DFT results

Zn₄KP₃(112̄0) [R3̄m], 6.0 Å thick film by HSE → valence band maximum below the vacuum level 4.70 eV
LaFAt₂ [R3m], ultrathin sheet, 3-layer-thick film by TM (remark: doubtful: the result may have an error that comes from the set-up or the analysis) → valence band maximum below the vacuum level 5.73 eV
PbInBa₂P(010) [P2₁/m], 9.5 Å thick film by GGA-PBEsol → valence band maximum below the vacuum level 3.27 eV
SnPb₄Se₂Te₃(010) [Cm], 8.9 Å thick film by HSEsol → valence band maximum below the vacuum level 5.00 eV
YAsS(010) [Pnma], 3.8 Å thick film by GGA-PBEsol → valence band maximum below the vacuum level 5.16 eV
Zn5SSe3Te [R3m], (11-20) surface, 4.0 Å film by HSE → valence band maximum below the vacuum level 6.40 eV
GaBN2 [P3m1], (11-20) surface, 7.2 Å film by HSE → valence band maximum below the vacuum level 5.87 eV
CsRbSb2S4 [C2], (100) surface, 7.9 Å film by r²SCAN → valence band maximum below the vacuum level 4.13 eV
bismuth niobate (BiNbO₄) [Cmc2₁], (110)-oriented surface, 7.6 Å thick film by HSE (remark: doubtful) → valence band maximum below the vacuum level 7.60 eV
Zn₂BeTe₃(100) [Imm2], 4.2 Å thick film by GGA-PBEsol → valence band maximum below the vacuum level 5.44 eV
Zn₂HgS₂Te(100) [Imm2], 8.0 Å thick film by HSE → valence band maximum below the vacuum level 6.07 eV
ordered Cd₀.₆Zn₀.₄Se₀.₄Te₀.₆(112̄0) [R3m], 6.5 Å thick film by HSE → valence band maximum below the vacuum level 5.89 eV